Calculated properties

The reaction NH3 → NH2* + H* (dissociative adsorption) on bare Ag(111) surface (1.15 nm² slab cell) was studied in r²SCAN+rVV10, where its Bader charge of reacting Ag (TS) equals 0.06 e, its Bader charge of reacting N (TS) equals -1.07 e and its Bader charge of reacting H (TS) equals -0.04 e.